DFT results

Formula  Symmetry  Theory  Remark  Formation energy [eV/atom]
CsMgAgTe2  I-4m2  SCAN  doubtful: it includes the strain energy of another functional's geometry  -0.91